Computed values

elementary step RhHF5* + H* → RhF5* + H2* on Rh(111) | harmonic transition-state theory on rev-vdW-DF2 (remark: this method missed its lab check on barriers; the path's real top is probably higher; probably too high; only an estimate, as no saddle converged) | log10 of the forward rate constant in s⁻¹ (200 °C, per site at unit coverages) 12.6 | log10 of the forward rate constant in s⁻¹ (300 °C, per site at unit coverages) 13.1 | log10 of the forward rate constant in s⁻¹ (400 °C, per site at unit coverages) 13.1 | log10 of the backward rate constant in s⁻¹ (300 °C, per site at unit coverages) 9.2